Task: estimate the r2SCAN result for NaMgCoH6 (F-43m).
Answer: highest ν_NQR(H) 0.054 MHz

Task: estimate the r2SCAN result for Li2YScAg2In2 (P-4m2, No. 115).
Answer: highest ν_NQR(Sc) 0.259 MHz, zz component of the Ag electric-field-gradient tensor in its principal axis system -1.03 ×10²¹ V/m² and asymmetry parameter of the electric field gradient at Ag 0.81

Task: estimate the r2SCAN result for Ba4SrB3N6 (Im-3m, No. 229).
Answer: highest ν_NQR(N) 0.184 MHz

Task: estimate the r2SCAN result for ordered Cd0.75Zn0.25S (P-43m, No. 215).
Answer: highest ν_NQR(S) 1.31 MHz

Q: What does r2SCAN give for Ca2Rh3Ga (R-3m)?
A: The highest ν_NQR(Ga) is 16.8 MHz.

Q: What does r2SCAN give for NiPt(CN)6 (nickel(II) hexacyanoplatinate(IV)) (Fm-3m, No. 225)?
A: The highest ν_NQR(N) is 2.17 MHz.

Q: What does r²SCAN+rVV10 give for Fr2NaInBr6 (Fm-3m, No. 225)?
A: The highest ν_NQR(Br) is 97.2 MHz.

Task: estimate the r²SCAN+rVV10 result for Ba2HI2Cl (P-4m2, No. 115).
Answer: highest ν_NQR(Cl) 0.733 MHz